Simulation summary

## 3C-CSi (space group F-43m), Pt dopant on a Si site, 3C polytype, charge +1, spin 1/2, about C1 symmetry, nucleus: Pt with 4 C at 2.01 to 2.03 Å, part of the defect and with the most spin
PBEsol on HSE06 geometries results
net spin on the atom (in its Voronoi cell): 0.216 electrons

## c-Si, substitutional Zn next to a Cr interstitial defect, charge 0, spin 2, about Cs symmetry, nucleus: Si with 4 Si at 2.33 to 2.36 Å, 4.88 Å from the atom with the most spin
HSE06 results
net spin on the atom (in its Voronoi cell): 0.021 electrons
net s spin on the atom (in its PAW sphere): 0.004 electrons
net p spin on the atom (in its PAW sphere): 0.006 electrons
net d spin on the atom (in its PAW sphere): 0.001 electrons

## hafnium oxide (HfO2) (space group Pca2_1), Ta dopant on a Hf site next to an Y dopant on a Hf site, charge +1, spin 1/2, about C1 symmetry, nucleus: Hf with 7 O at 2.05 to 2.21 Å, 2.15 Å from the atom with the most spin
DD-PBE0 on HSE06 geometries results
remark: the electron may be partly the host's own
net spin on the atom (in its Voronoi cell): -0.017 electrons